First-principles data

The reaction O(surface) + H2S(g) → S(surface) + H2O(g) on initially bare α-Al2O3(1-102), after replacing 0.8 O per nm² by S (cell area 1.22 nm²) was studied in r2SCAN+rVV10 (remark: not checked against measurements), where its mean reaction energy (from zero up to this coverage) equals 0.63 eV.

Within HSE06 hybrid DFT, a complex of Al replacing Ti and F replacing O in antiferrodistortive SrTiO3 (charge +1, spin 1/2, on the O site with 4 Sr and 2 Ti at a mean 2.49 Å, about C1 symmetry, nucleus: O with 2 Ti at 1.93 to 1.99 Å and 2 Sr at 2.65 to 2.66 Å, 2.83 Å from the atom with the most spin) (remark: some of the distortion may be the host's own) is found to have an isotropic ¹⁷O hyperfine coupling a of -5.51 MHz, an axial ¹⁷O hyperfine coupling b (A∥ = a + 2b) of -5.07 MHz, a quadrupole coupling eQVzz/h of ¹⁷O of -1.30 MHz, a field-gradient asymmetry η of 0.75, a net spin on the atom (in its Voronoi cell) of 0.029 electrons and a net s spin on the atom (in its PAW sphere) of 0.001 electrons.

Within RPBE at r2SCAN's lattice, a complex of Si replacing Hf and Zr replacing Hf in monoclinic HfO2 (charge -1, C1 symmetry, local vibrational mode: the highest of 2, mainly a stretch of O-Si) (remark: its lab check passed, but had no case like this) is found to have a harmonic wavenumber of 838 cm-1.

Within r2SCAN+rVV10//rev-vdW-DF2, EtCpH adsorbed on Si-terminated NiSi2(111) precovered with 13.0 Si per nm² (1.15 nm² cell, EtCpH: 1-ethylcyclopentadiene) (remark: the same calculation in rev-vdW-DF2 missed its lab check on clean surfaces; the surface itself rearranges) is found to have an adsorption energy (negative if bound) of -1.71 eV and a change in adsorption energy from the clean surface (positive if weaker) of -0.09 eV.

Within r2SCAN meta-GGA, polar orthorhombic (Pca21) Hf0.5Zr0.5O2 with Y on 6.25% of the cation sites and Ta on 6.25% of the cation sites ((001)-oriented film at -2% biaxial strain, single Hf14Zr14Y2Ta2O64 special quasirandom structure, lowest unconstrained polarization-switching path found for 32 formula units) (remark: not checked against measurements; the path passes a structure below both polar states) is found to have a switching barrier of 32.8 meV per formula unit.

Within harmonic transition-state theory on optB88-vdW//rev-vdW-DF2, the elementary step TaBr5* → TaBr4* + Br* on the Si termination of TaSi2(10-12) at 6.5 nm⁻² I precoverage (A = 1.53 nm²) (remark: the same calculation in rev-vdW-DF2 missed its lab check on clean surfaces' barriers; the surface itself rearranges; the layer rearranges into a higher form than its reference, and a lower one may exist; the search may have missed a lower arrangement of the layer; only an estimate, as no saddle converged; may be too fast, as any rise to the separated fragments isn't counted) is found to have a log10 of the reaction probability per collision from the gas (300 °C, if the layer doesn't block it) of -12.4.

Within r2SCAN meta-GGA, Bi replacing W in W2C in P-31m, no. 162 (remark: not checked against measurements) is found to have a solution energy (against bulk Bi and bulk W) of 5.77 eV.

a single Cl adatom on bare rutile TiO2(110) was studied in rev-vdW-DF2 (remark: the same calculation in r2SCAN+rVV10 missed its lab check on barriers; depends on the slab's thickness), where its hopping diffusion barrier in the easiest direction equals 0.408 eV and its hopping diffusion barrier in the second easiest direction equals 0.923 eV.